Calculated properties

| compound | space group | functional | result |
|---|---|---|---|
| MgAlSiN3 | Cc, monoclinic | r2SCAN, for one domain at 0 K | magnitude of the longitudinal piezoelectric coefficient d_33 along c 7.4 pC/N |
| Zr3GeO7 | R3m, rhombohedral | r2SCAN, for one domain at 0 K | magnitude of the longitudinal piezoelectric coefficient d_33 along c 2.7 pC/N |
| Cs2PbCl2F2 | I4/mmm, tetragonal | a symmetry test for piezoelectricity | magnitude of the longitudinal piezoelectric coefficient d_33 along c 0.0 pC/N; max. k_t² 0.0 %; maximum longitudinal piezoelectric strain coefficient 0.0 pC/N; maximum longitudinal piezoelectric constant e_33 0.00 C/m²; maximum longitudinal piezoelectric voltage coefficient 0 mV m/N; hydrostatic piezoelectric coefficient d_h 0.0 pC/N |
| ordered Na0.5Li0.5Br | Pmc2_1, orthorhombic | r2SCAN, for one domain at 0 K | magnitude of the longitudinal piezoelectric coefficient d_33 along c 61.9 pC/N |
| KGe3TaO9 | P-6c2 | r2SCAN, for one domain at 0 K | magnitude of the longitudinal piezoelectric coefficient d_33 along c 0.0 pC/N |
| Sm3TaO7 | Ama2 | PBEsol, for one domain at 0 K | magnitude of the longitudinal piezoelectric coefficient d_33 along c 39.0 pC/N |
| Sr2H3Br | P-3m1, trigonal | a symmetry test for piezoelectricity | magnitude of the longitudinal piezoelectric coefficient d_33 along c 0.0 pC/N; max. k_t² 0.0 %; maximum longitudinal piezoelectric strain coefficient 0.0 pC/N; maximum longitudinal piezoelectric constant e_33 0.00 C/m²; maximum e31,f 0.00 C/m²; maximum longitudinal piezoelectric voltage coefficient 0 mV m/N |
| Li2HPO4 | Pmn2_1, orthorhombic | PBEsol, for one domain at 0 K | magnitude of the longitudinal piezoelectric coefficient d_33 along c 26.5 pC/N |
| LiCaYN2 | P3m1, trigonal | r2SCAN+rVV10, for one domain at 0 K | magnitude of the longitudinal piezoelectric coefficient d_33 along c 13.7 pC/N |
| BaNdO(BO3) | Amm2, orthorhombic | r2SCAN, for one domain at 0 K | magnitude of the longitudinal piezoelectric coefficient d_33 along c 11.8 pC/N |
| BaSmO(BO3) | P-6m2, hexagonal | r2SCAN, for one domain at 0 K | magnitude of the longitudinal piezoelectric coefficient d_33 along c 0.0 pC/N |
| ordered Hf0.5Zr0.5O2 | I-4m2, tetragonal | r2SCAN, for one domain at 0 K | magnitude of the longitudinal piezoelectric coefficient d_33 along c 0.0 pC/N |
| Hf3GeO8 | I-42m, tetragonal | r2SCAN, for one domain at 0 K | magnitude of the longitudinal piezoelectric coefficient d_33 along c 0.0 pC/N |
| LiAlCl4 | I-4 | r2SCAN+rVV10, for one domain at 0 K | magnitude of the longitudinal piezoelectric coefficient d_33 along c 0.0 pC/N |
| BaCl2 | P-62m, hexagonal | r2SCAN+rVV10, for one domain at 0 K | magnitude of the longitudinal piezoelectric coefficient d_33 along c 0.0 pC/N |
| CaCO3 | Ama2, orthorhombic | r2SCAN, for one domain at 0 K | magnitude of the longitudinal piezoelectric coefficient d_33 along c 13.7 pC/N |
| ordered Na0.5Li1.5ZnCl4 | P2_1/m, monoclinic | a symmetry test for piezoelectricity | magnitude of the longitudinal piezoelectric coefficient d_33 along c 0.0 pC/N; max. k_t² 0.0 %; maximum longitudinal piezoelectric strain coefficient 0.0 pC/N; maximum longitudinal piezoelectric constant e_33 0.00 C/m²; maximum e31,f 0.00 C/m²; maximum longitudinal piezoelectric voltage coefficient 0 mV m/N |
| KNa2(IO3)3 | P3c1, trigonal | r2SCAN, for one domain at 0 K | magnitude of the longitudinal piezoelectric coefficient d_33 along c 38.1 pC/N |
| wurtzite LiBr | P6_3mc, hexagonal | r2SCAN, for one domain at 0 K | magnitude of the longitudinal piezoelectric coefficient d_33 along c 16.2 pC/N |
| β-GaO(OH) | Pmn21 | r2SCAN+rVV10, for one domain at 0 K | magnitude of the longitudinal piezoelectric coefficient d_33 along c 6.5 pC/N |
| Na3Sm2(BO3)3 | Ima2 | r2SCAN, for one domain at 0 K | magnitude of the longitudinal piezoelectric coefficient d_33 along c 4.1 pC/N |
| Ga2GeS5 | Imm2, orthorhombic | r2SCAN, for one domain at 0 K | magnitude of the longitudinal piezoelectric coefficient d_33 along c 1.8 pC/N |
| LiBi3O4Br2 | Amm2 | r2SCAN, for one domain at 0 K | magnitude of the longitudinal piezoelectric coefficient d_33 along c 11.1 pC/N |
| CsNbMoO6 | Cc, monoclinic | r2SCAN, for one domain at 0 K | magnitude of the longitudinal piezoelectric coefficient d_33 along c 8.2 pC/N |